Within DFT (r2SCAN), Ti3Rh3SiP2 (P-62m, no. 189) (spin-orbit: if heavy) is found to have a r2SCAN logarithmically averaged phonon energy ħω_log, with the spin-orbit coupling correction if any of 20.6 meV, a clean-limit London penetration depth (r2SCAN, with any spin-orbit correction) of 163 nm, an intrinsic coherence length ξ0 (r²SCAN, SOC-corrected where applicable) of 19 nm, a relative spread of the superconducting gap over the Fermi surface (r2SCAN, with any SOC correction) of 22 % and a product λ⟨ω²⟩ of EPC constant and mean square phonon frequency in r2SCAN, with any SOC correction of 444 meV².
Nb13Ge3 (Fm-3) (spin-orbit: if heavy) was studied in DFT (r2SCAN), where its r2SCAN logarithmically averaged phonon energy ħω_log, with the spin-orbit coupling correction if any equals 18.4 meV, its clean-limit London penetration depth (r2SCAN, with any spin-orbit correction) equals 102 nm, its intrinsic coherence length ξ0 (r²SCAN, SOC-corrected where applicable) equals 7 nm, its relative spread of the superconducting gap over the Fermi surface (r2SCAN, with any SOC correction) equals 46 % and its product λ⟨ω²⟩ of EPC constant and mean square phonon frequency in r2SCAN, with any SOC correction equals 477 meV².
Within DFT (r2SCAN), Mg3B4O (R-3m, no. 166) (spin-orbit: if heavy) is found to have a r2SCAN logarithmically averaged phonon energy ħω_log, with the spin-orbit coupling correction if any of 61.0 meV, a clean-limit London penetration depth (r2SCAN, with any spin-orbit correction) of 53 nm, an intrinsic coherence length ξ0 (r²SCAN, SOC-corrected where applicable) of 28 nm, a relative spread of the superconducting gap over the Fermi surface (r2SCAN, with any SOC correction) of 149 % and a product λ⟨ω²⟩ of EPC constant and mean square phonon frequency in r2SCAN, with any SOC correction of 3207 meV².
Nb2CH (R-3m) (spin-orbit: if heavy) was studied in DFT (r2SCAN), where its r2SCAN logarithmically averaged phonon energy ħω_log, with the spin-orbit coupling correction if any equals 28.7 meV, its clean-limit London penetration depth (r2SCAN, with any spin-orbit correction) equals 45 nm, its intrinsic coherence length ξ0 (r²SCAN, SOC-corrected where applicable) equals 233 nm, its relative spread of the superconducting gap over the Fermi surface (r2SCAN, with any SOC correction) equals 75 %, its product λ⟨ω²⟩ of EPC constant and mean square phonon frequency in r2SCAN, with any SOC correction equals 1033 meV² and its thermodynamic critical field Hc at 0 K equals 25 mT.
Within DFT (r2SCAN), ScNb5C6 (P-3m1, no. 164) (spin-orbit: if heavy) is found to have a r2SCAN logarithmically averaged phonon energy ħω_log, with the spin-orbit coupling correction if any of 26.0 meV, a London penetration depth λL in the clean limit of 52 nm, an intrinsic coherence length ξ0 (r²SCAN, SOC-corrected where applicable) of 37 nm, a relative spread of the superconducting gap over the Fermi surface (r2SCAN, with any SOC correction) of 34 % and a product λ⟨ω²⟩ of EPC constant and mean square phonon frequency in r2SCAN, with any SOC correction of 1257 meV².
KMgB4 (P6/mmm, no. 191) (spin-orbit: if heavy) was studied in DFT (r2SCAN), where its r2SCAN logarithmically averaged phonon energy ħω_log, with the spin-orbit coupling correction if any equals 54.5 meV, its clean-limit London penetration depth (r2SCAN, with any spin-orbit correction) equals 49 nm, its intrinsic coherence length ξ0 (r²SCAN, SOC-corrected where applicable) equals 23 nm, its relative spread of the superconducting gap over the Fermi surface (r2SCAN, with any SOC correction) equals 168 % and its product λ⟨ω²⟩ of EPC constant and mean square phonon frequency in r2SCAN, with any SOC correction equals 2859 meV².
Within DFT (r2SCAN), Ca3B7C13 (Pmm2) (spin-orbit: if heavy) is found to have a r2SCAN logarithmically averaged phonon energy ħω_log, with the spin-orbit coupling correction if any of 68.3 meV, a clean-limit London penetration depth (r2SCAN, with any spin-orbit correction) of 116 nm, an intrinsic coherence length ξ0 (r²SCAN, SOC-corrected where applicable) of 8 nm, a relative spread of the superconducting gap over the Fermi surface (r2SCAN, with any SOC correction) of 125 % and a product λ⟨ω²⟩ of EPC constant and mean square phonon frequency in r2SCAN, with any SOC correction of 7616 meV².
YIn4O6 (I4/mmm, no. 139) (spin-orbit: if heavy) was studied in DFT (r2SCAN), where its r2SCAN logarithmically averaged phonon energy ħω_log, with the spin-orbit coupling correction if any equals 22.3 meV, its clean-limit London penetration depth (r2SCAN, with any spin-orbit correction) equals 96 nm, its intrinsic coherence length ξ0 (r²SCAN, SOC-corrected where applicable) equals 2452 nm and its product λ⟨ω²⟩ of EPC constant and mean square phonon frequency in r2SCAN, with any SOC correction equals 335 meV².
TiVC2 (Pmmn, no. 59) (spin-orbit: if heavy) was studied in DFT (r2SCAN), where its r2SCAN logarithmically averaged phonon energy ħω_log, with the spin-orbit coupling correction if any equals 30.7 meV, its clean-limit London penetration depth (r2SCAN, with any spin-orbit correction) equals 54 nm, its intrinsic coherence length ξ0 (r²SCAN, SOC-corrected where applicable) equals 27 nm, its relative spread of the superconducting gap over the Fermi surface (r2SCAN, with any SOC correction) equals 70 % and its product λ⟨ω²⟩ of EPC constant and mean square phonon frequency in r2SCAN, with any SOC correction equals 1483 meV².
CaGe (Pnma, no. 62) (spin-orbit: if heavy) was studied in DFT (r2SCAN), where its r2SCAN logarithmically averaged phonon energy ħω_log, with the spin-orbit coupling correction if any equals 15.8 meV and its product λ⟨ω²⟩ of EPC constant and mean square phonon frequency in r2SCAN, with any SOC correction equals 96 meV².
Within DFT (r2SCAN), TiNb4Al (P4/mmm) (spin-orbit: if heavy) is found to have a r2SCAN logarithmically averaged phonon energy ħω_log, with the spin-orbit coupling correction if any of 16.0 meV, a clean-limit London penetration depth (r2SCAN, with any spin-orbit correction) of 59 nm, an intrinsic coherence length ξ0 (r²SCAN, SOC-corrected where applicable) of 28 nm, a relative spread of the superconducting gap over the Fermi surface (r2SCAN, with any SOC correction) of 37 % and a product λ⟨ω²⟩ of EPC constant and mean square phonon frequency in r2SCAN, with any SOC correction of 307 meV².
Within DFT (r2SCAN), Zn2GaAl2 (I4/mmm, no. 139) (spin-orbit: if heavy) is found to have a r2SCAN logarithmically averaged phonon energy ħω_log, with the spin-orbit coupling correction if any of 14.2 meV, a clean-limit London penetration depth (r2SCAN, with any spin-orbit correction) of 23 nm, an intrinsic coherence length ξ0 (r²SCAN, SOC-corrected where applicable) of 559 nm, a relative spread of the superconducting gap over the Fermi surface (r2SCAN, with any SOC correction) of 56 % and a product λ⟨ω²⟩ of EPC constant and mean square phonon frequency in r2SCAN, with any SOC correction of 223 meV².
Within DFT (r2SCAN), Mg5B6O2 (R-3m, no. 166) (spin-orbit: if heavy) is found to have a r2SCAN logarithmically averaged phonon energy ħω_log, with the spin-orbit coupling correction if any of 62.3 meV, a clean-limit London penetration depth (r2SCAN, with any spin-orbit correction) of 55 nm, an intrinsic coherence length ξ0 (r²SCAN, SOC-corrected where applicable) of 52 nm, a relative spread of the superconducting gap over the Fermi surface (r2SCAN, with any SOC correction) of 174 % and a product λ⟨ω²⟩ of EPC constant and mean square phonon frequency in r2SCAN, with any SOC correction of 2864 meV².
V4C3 (Cmmm, no. 65) (spin-orbit: if heavy) was studied in DFT (r2SCAN), where its r2SCAN logarithmically averaged phonon energy ħω_log, with the spin-orbit coupling correction if any equals 35.8 meV, its clean-limit London penetration depth (r2SCAN, with any spin-orbit correction) equals 61 nm, its intrinsic coherence length ξ0 (r²SCAN, SOC-corrected where applicable) equals 115 nm, its relative spread of the superconducting gap over the Fermi surface (r2SCAN, with any SOC correction) equals 74 % and its product λ⟨ω²⟩ of EPC constant and mean square phonon frequency in r2SCAN, with any SOC correction equals 1024 meV².
Within DFT (r2SCAN), Li2CuSi (F-43m, no. 216) (spin-orbit: if heavy) is found to have a r2SCAN logarithmically averaged phonon energy ħω_log, with the spin-orbit coupling correction if any of 25.2 meV and a product λ⟨ω²⟩ of EPC constant and mean square phonon frequency in r2SCAN, with any SOC correction of 331 meV².
Ba3Nb4O12 (Im-3m, no. 229) (spin-orbit: if heavy) was studied in DFT (r2SCAN), where its r2SCAN logarithmically averaged phonon energy ħω_log, with the spin-orbit coupling correction if any equals 39.1 meV and its product λ⟨ω²⟩ of EPC constant and mean square phonon frequency in r2SCAN, with any SOC correction equals 493 meV².
Sc4O3 (Cmmm, no. 65) (spin-orbit: if heavy) was studied in DFT (r2SCAN), where its r2SCAN logarithmically averaged phonon energy ħω_log, with the spin-orbit coupling correction if any equals 29.2 meV, its clean-limit London penetration depth (r2SCAN, with any spin-orbit correction) equals 73 nm, its intrinsic coherence length ξ0 (r²SCAN, SOC-corrected where applicable) equals 32 nm, its relative spread of the superconducting gap over the Fermi surface (r2SCAN, with any SOC correction) equals 27 %, its product λ⟨ω²⟩ of EPC constant and mean square phonon frequency in r2SCAN, with any SOC correction equals 776 meV² and its thermodynamic critical field Hc at 0 K equals 110 mT.
ScTi4N5 (I4/mmm, no. 139) (spin-orbit: if heavy) was studied in DFT (r2SCAN), where its r2SCAN logarithmically averaged phonon energy ħω_log, with the spin-orbit coupling correction if any equals 31.3 meV, its clean-limit London penetration depth (r2SCAN, with any spin-orbit correction) equals 40 nm, its intrinsic coherence length ξ0 (r²SCAN, SOC-corrected where applicable) equals 41 nm, its relative spread of the superconducting gap over the Fermi surface (r2SCAN, with any SOC correction) equals 48 % and its product λ⟨ω²⟩ of EPC constant and mean square phonon frequency in r2SCAN, with any SOC correction equals 1225 meV².
beta-SrSi2 (I41/amd) (spin-orbit: if heavy) was studied in DFT (r2SCAN), where its r2SCAN logarithmically averaged phonon energy ħω_log, with the spin-orbit coupling correction if any equals 21.0 meV, its clean-limit London penetration depth (r2SCAN, with any spin-orbit correction) equals 64 nm, its intrinsic coherence length ξ0 (r²SCAN, SOC-corrected where applicable) equals 1917 nm and its product λ⟨ω²⟩ of EPC constant and mean square phonon frequency in r2SCAN, with any SOC correction equals 265 meV².
ZrNbC2 (R-3m, no. 166) (spin-orbit: if heavy) was studied in DFT (r2SCAN), where its r2SCAN logarithmically averaged phonon energy ħω_log, with the spin-orbit coupling correction if any equals 32.3 meV, its clean-limit London penetration depth (r2SCAN, with any spin-orbit correction) equals 44 nm, its intrinsic coherence length ξ0 (r²SCAN, SOC-corrected where applicable) equals 91 nm, its relative spread of the superconducting gap over the Fermi surface (r2SCAN, with any SOC correction) equals 33 % and its product λ⟨ω²⟩ of EPC constant and mean square phonon frequency in r2SCAN, with any SOC correction equals 1278 meV².
Nb2MoGa (P42/mmc) (spin-orbit: if heavy) was studied in DFT (r2SCAN), where its r2SCAN logarithmically averaged phonon energy ħω_log, with the spin-orbit coupling correction if any equals 14.6 meV, its clean-limit London penetration depth (r2SCAN, with any spin-orbit correction) equals 78 nm, its intrinsic coherence length ξ0 (r²SCAN, SOC-corrected where applicable) equals 16 nm, its relative spread of the superconducting gap over the Fermi surface (r2SCAN, with any SOC correction) equals 55 %, its product λ⟨ω²⟩ of EPC constant and mean square phonon frequency in r2SCAN, with any SOC correction equals 331 meV² and its clean-limit depairing current density equals 102 MA/cm².
Within DFT (r2SCAN), Ti4Nb2GaAlH2 (C2, no. 5) (spin-orbit: if heavy) is found to have a r2SCAN logarithmically averaged phonon energy ħω_log, with the spin-orbit coupling correction if any of 21.0 meV, a clean-limit London penetration depth (r2SCAN, with any spin-orbit correction) of 91 nm, an intrinsic coherence length ξ0 (r²SCAN, SOC-corrected where applicable) of 96 nm, a relative spread of the superconducting gap over the Fermi surface (r2SCAN, with any SOC correction) of 31 % and a product λ⟨ω²⟩ of EPC constant and mean square phonon frequency in r2SCAN, with any SOC correction of 511 meV².
ScGe2 (Cmcm, no. 63) (spin-orbit: if heavy) was studied in DFT (r2SCAN), where its r2SCAN logarithmically averaged phonon energy ħω_log, with the spin-orbit coupling correction if any equals 16.7 meV, its clean-limit London penetration depth (r2SCAN, with any spin-orbit correction) equals 43 nm, its intrinsic coherence length ξ0 (r²SCAN, SOC-corrected where applicable) equals 565 nm, its relative spread of the superconducting gap over the Fermi surface (r2SCAN, with any SOC correction) equals 43 % and its product λ⟨ω²⟩ of EPC constant and mean square phonon frequency in r2SCAN, with any SOC correction equals 187 meV².
Nb4CoSi (P4/mcc, no. 124) (spin-orbit: if heavy) was studied in DFT (r2SCAN), where its r2SCAN logarithmically averaged phonon energy ħω_log, with the spin-orbit coupling correction if any equals 19.0 meV, its clean-limit London penetration depth (r2SCAN, with any spin-orbit correction) equals 95 nm, its intrinsic coherence length ξ0 (r²SCAN, SOC-corrected where applicable) equals 27 nm, its relative spread of the superconducting gap over the Fermi surface (r2SCAN, with any SOC correction) equals 33 %, its product λ⟨ω²⟩ of EPC constant and mean square phonon frequency in r2SCAN, with any SOC correction equals 337 meV² and its thermodynamic critical field Hc at 0 K equals 97 mT.
Within DFT (r2SCAN), Li2PdH3 (C2/m) (spin-orbit: if heavy) is found to have a r2SCAN logarithmically averaged phonon energy ħω_log, with the spin-orbit coupling correction if any of 54.0 meV and a product λ⟨ω²⟩ of EPC constant and mean square phonon frequency in r2SCAN, with any SOC correction of 2057 meV².
Sc2BC2 (I4/mmm, no. 139) (spin-orbit: if heavy) was studied in DFT (r2SCAN), where its r2SCAN logarithmically averaged phonon energy ħω_log, with the spin-orbit coupling correction if any equals 42.7 meV and its product λ⟨ω²⟩ of EPC constant and mean square phonon frequency in r2SCAN, with any SOC correction equals 947 meV².
CaZr2MoIn2 (P4/mmm, no. 123) (spin-orbit: if heavy) was studied in DFT (r2SCAN), where its r2SCAN logarithmically averaged phonon energy ħω_log, with the spin-orbit coupling correction if any equals 11.7 meV, its clean-limit London penetration depth (r2SCAN, with any spin-orbit correction) equals 70 nm, its intrinsic coherence length ξ0 (r²SCAN, SOC-corrected where applicable) equals 298 nm, its relative spread of the superconducting gap over the Fermi surface (r2SCAN, with any SOC correction) equals 95 %, its product λ⟨ω²⟩ of EPC constant and mean square phonon frequency in r2SCAN, with any SOC correction equals 117 meV² and its thermodynamic critical field Hc at 0 K equals 13 mT.
Within DFT (r2SCAN), CuIn2S4 (Fd-3m, no. 227) (spin-orbit: if heavy) is found to have a r2SCAN logarithmically averaged phonon energy ħω_log, with the spin-orbit coupling correction if any of 15.7 meV and a product λ⟨ω²⟩ of EPC constant and mean square phonon frequency in r2SCAN, with any SOC correction of 88 meV².
Sc3GaO (Pm-3m, no. 221) (spin-orbit: if heavy) was studied in DFT (r2SCAN), where its r2SCAN logarithmically averaged phonon energy ħω_log, with the spin-orbit coupling correction if any equals 24.1 meV, its clean-limit London penetration depth (r2SCAN, with any spin-orbit correction) equals 64 nm, its intrinsic coherence length ξ0 (r²SCAN, SOC-corrected where applicable) equals 1426 nm and its product λ⟨ω²⟩ of EPC constant and mean square phonon frequency in r2SCAN, with any SOC correction equals 319 meV².
Within DFT (r2SCAN), CuBeSi (F-43m, no. 216) (spin-orbit: if heavy) is found to have a r2SCAN logarithmically averaged phonon energy ħω_log, with the spin-orbit coupling correction if any of 16.9 meV, a clean-limit London penetration depth (r2SCAN, with any spin-orbit correction) of 32 nm, an intrinsic coherence length ξ0 (r²SCAN, SOC-corrected where applicable) of 248 nm, a relative spread of the superconducting gap over the Fermi surface (r2SCAN, with any SOC correction) of 24 % and a product λ⟨ω²⟩ of EPC constant and mean square phonon frequency in r2SCAN, with any SOC correction of 574 meV².
Within DFT (r2SCAN), TiNb2B (Pmmn) (spin-orbit: if heavy) is found to have a r2SCAN logarithmically averaged phonon energy ħω_log, with the spin-orbit coupling correction if any of 15.9 meV, a London penetration depth λL in the clean limit of 54 nm, an intrinsic coherence length ξ0 (r²SCAN, SOC-corrected where applicable) of 26 nm, a relative spread of the superconducting gap over the Fermi surface (r2SCAN, with any SOC correction) of 54 % and a product λ⟨ω²⟩ of EPC constant and mean square phonon frequency in r2SCAN, with any SOC correction of 453 meV².
Within DFT (r2SCAN), ScNb4MoB12 (P6/mmm, no. 191) (spin-orbit: if heavy) is found to have a r2SCAN logarithmically averaged phonon energy ħω_log, with the spin-orbit coupling correction if any of 16.1 meV, a clean-limit London penetration depth (r2SCAN, with any spin-orbit correction) of 57 nm, an intrinsic coherence length ξ0 (r²SCAN, SOC-corrected where applicable) of 13 nm, a relative spread of the superconducting gap over the Fermi surface (r2SCAN, with any SOC correction) of 61 % and a product λ⟨ω²⟩ of EPC constant and mean square phonon frequency in r2SCAN, with any SOC correction of 1463 meV².